First-principles data

Calculations on Sc_Mg in Rb2NaMgF6 (rubidium sodium magnesium fluoride) [Fm-3m] (1/4 substitution) with PET-OMAD-S (machine-learned potential) yield a substitution energy E_sub of -6.78 eV.

With r2SCAN+rVV10, we obtain for Mo_Bi in BaLaNiBiO6 [Cm] (1/4 substitution) (remark: doubtful: the cells may be in different spin or electronic states, so their differences needn't come from the stated change) a substitution energy E_sub of -6.12 eV.

With PET-OMat-S+D3(BJ) (machine-learned potential), we obtain for Sn_Al in CdAlAsSe [R3m] (1/7 substitution) a substitution energy E_sub of 1.30 eV.

With PET-OMat-S (machine-learned potential), we obtain for Cu substituting for Mg (site 1 of 3) in Mg3Ga2SnO8 [Cm] (1 in 6) a substitution energy E_sub of 5.01 eV.

With rMS-RPBEl, we obtain for Y_Ag in L12 Pt3Ag [Pm-3m] (1/8 substitution) (remark: doubtful: it includes the strain energy of another functional's geometry) a substitution energy E_sub of -3.67 eV.

Calculations on Ni_Mo (site 1 of 2) in β′-MoO3 (1/8 substitution) with DFT-r2SCAN yield a substitution energy E_sub of 9.43 eV.

Calculations on S substituting for Se in Rb2SeCl6 [Fm-3m] (1 in 4) with DFT-PBEsol yield a substitution energy E_sub of 0.99 eV.

Calculations on Fe_Co (site 1 of 2) in C14 NbCo2 (1/24 substitution) with PET-OMat-S (machine-learned potential) yield a substitution energy E_sub of -0.02 eV.

Calculations on Se_As (next to 2 Al and 2 Ga) in Ga5Al3As2Sb6 [Pm] (1/4 substitution) with r2SCAN+D3(BJ) (remark: doubtful: it includes the strain energy of another functional's geometry) yield a substitution energy E_sub of 0.13 eV.

Calculations on Cd_Sc in ScMnAsO [P4/nmm] (1/8 substitution) with AM05 (remark: doubtful: it includes the strain energy of another functional's geometry) yield a substitution energy E_sub of 4.81 eV.

Calculations on Pb_Al in low-cristobalite AlPO4 [C2221] (1/4 substitution) with DFT-r2SCAN (remark: doubtful) yield a substitution energy E_sub of 7.03 eV.

With MACE-MPA-0 (machine-learned potential), we obtain for Sb substituting for Sn in Zr6IrSn2 [P-62m] (1 in 6) a substitution energy E_sub of -0.51 eV.

With DFT (LDA), we obtain for F substituting for O (site 14 of 15) in Ti8O15 [P-1] (1 in 30) (remark: doubtful: it includes the strain energy of another functional's geometry) a substitution energy E_sub of 0.22 eV.

Calculations on Hg_Li in LiSbF6 [R-3] (1/4 substitution) with PBEsol+D3(BJ) (remark: doubtful: it includes the strain energy of another functional's geometry) yield a substitution energy E_sub of 5.78 eV.

Calculations on Ga_Hg (site 1 of 3) in CdHgTe2 (cadmium mercury telluride) [Pm] (1/6 substitution) with SevenNet-0+D3(BJ) (machine-learned potential) yield a substitution energy E_sub of -0.31 eV.

Calculations on Cd substituting for Pd (next to 6 Al and 7 Pd) in Pd5Al3 [Pbam] (1 in 20) with DFT-HSE06 yield a substitution energy E_sub of 2.02 eV.